First-principles data

Q: What does DFT-PBEsol give for Fe4Ni5 in I4/mmm?
A: The second-order elastic constant C13 is 185.8 GPa, the second-order elastic constant C33 is 260.7 GPa, the second-order elastic constant C44 is 112.1 GPa, the highest spin moment of any atom is 2.643 μ_B, the Voigt-Reuss-Hill Poisson ratio ν_VRH is 0.341 and the speed of sound (longitudinal, polycrystalline) is 5.936 km s⁻¹.

Task: estimate the DFT-r2SCAN result for the CdHg4STe4 (010) surface in Imm2 (film thickness 11.3 Å).
Answer: calculated min. direct gap 0.822 eV

Task: estimate the DFT-HSE06 result for the (11-20) surface of RuNi in P3m1 (5.3 Å film) (remark: doubtful: it includes the strain energy of another functional's geometry).
Answer: specific surface energy 1.92 J m-2

Q: What does SevenNet-l3i5 (machine-learned potential) give for the CaCd2 (10-10) surface in P6_3/mmc (film thickness 15.4 Å)?
A: The specific surface energy is 0.38 J m-2.